compound	case	theory	remark	quadrupole coupling C_Q of ¹⁷O [MHz]	field-gradient asymmetry η
amorphous InGaZnO4 with a low mass density of 5.53 g cm⁻³	O atom (bonded to 2 In and 1 Ga; 3.03 Å from the defect) at an O vacancy holding two H (charge +2; as one H on metal and a hydroxyl; the missing O was bonded to 2 In, 1 Ga and 1 Zn; nearest metals Ga at 1.7 Å, Zn at 2.0 Å, In at 2.6 Å, In at 2.9 Å and Ga at 3.1 Å)	r²SCAN	such values missed their lab check; a learned potential made the glass	3.29	0.58